First-principles data

compound & space group & theory & remark & formation energy [eV per atom] \\
\hline
In$_2$Ga$_5$Sb$_7$ & R3m & MACE-MPA-0+D3(BJ) (machine-learned potential) & - & -0.08 \\
Cs$_2$SrSn$_2$Se$_3$S & Cm & DFT (LDA) & doubtful: it includes the strain energy of another functional's geometry & -1.11 \\
Y$_3$CuS$_6$ & P$\bar{1}$ & DFT-PBEsol & - & -1.55 \\
CsSbO$_2$ & C2/c & DFT-HSE06 & - & -1.52 \\